Formula	Symmetry	Theory	v_t (polycrystal) [km s⁻¹]	Debye temperature from elastic wave velocities [K]
In2CdSe2Te2	Ama2	MACE-MPA-0 (machine-learned potential)	1.528	156.4